DFT results

Q: What does r2SCAN give for substitutional N at the O site in amorphous InGaZnO4 (charge 0, with N bonded to Ga at 1.89 Å, Zn at 1.98 Å, In at 2.15 Å) (remark: a learned potential made the glass)?
A: The net atomic charge of that N from Bader analysis is -1.14 e.